{"compound": "gas-phase dissociation Hf(NMe2)3(NEtMe)⁺ → Hf(NMe2)2(NEtMe) + NMe2⁺", "method": "ωB97M-V//ωB97X-D3(BJ)", "remark": "not checked against measurements; a ground state's spin is unsure; the ion is taken intact, though it has a lower isomer", "dissociation energy at 0 K [eV]": 6.10}
{"compound": "TiN(111) with a full monolayer of O at the next-layer N lattice sites and 1/3 ML H bonded to O", "system": "full inhibitor layer of bis(dimethylamino)dimethylsilane (bound by SiMe2(NMe2)2 + H* → SiC4H12N* + C2H7N), 1.62 nm² cell, 1.8 molecules per nm²", "method": "r²SCAN+rVV10", "remark": "sensitive to the site; some protons have moved; this layer may not form", "work function [eV]": 2.38}
{"compound": "amorphous SiO2 containing one OH for every six silicon atoms (simulated as Si36O75H6)", "system": "reaction Si-O + HCl → Si-Cl + H-O of one molecule with one Si-O bond, at one 1.59 Å bond picked as typical, with the attacked Si bonded to 4 O, and the leaving O to 2 Si at an angle of 172° to the bond", "method": "r²SCAN on r²SCAN+rVV10 geometries", "remark": "barely checked against measurements; the glass is a bond-switching model; probably about 0.2 eV too low, to judge by coupled cluster on molecules; the attacked bond doesn't fully break", "transition-state energy (relative to the free gas and the empty glass) [eV]": 1.85, "activation barrier (from the molecule's lowest state beside the bond) [eV]": 1.44}
{"compound": "Pca2₁ ZrO2 with In on 6.25% and Ta on 6.25% of the cation sites", "system": "stress-free, one quasi-random Zr28In2Ta2O64 cell, uniform polarization reversal through the tetragonal structure", "method": "HSE06 on r²SCAN+rVV10 geometries", "remark": "not checked against measurements", "switching barrier [meV per formula unit]": 41.2}